Calculated properties

ScAl3 (Pm-3m, #221), vacancy-assisted gallium migration, on the Al sublattice, in a pair with one Al vacancy
functional: optB86b-vdW on r2SCAN geometries
remark: not checked against measurements; activation energies built on it missed their lab check
migration barrier in all three dimensions: 1.00 eV
highest transition-state energy among the impurity hops, referenced to the ground-state impurity–vacancy complex: 0.78 eV

interstitial H in amorphous InGaZnO4 of low density (4.75 g/cm³), 168-atom sample no. 8, Fermi level at the conduction band minimum, against ½H2
functional: r²SCAN
remark: a learned potential made the glass; the activation energy is too high, to judge by measurements
ΔEf(min) + ΔEm(long-range) for charge state +1: 0.32 eV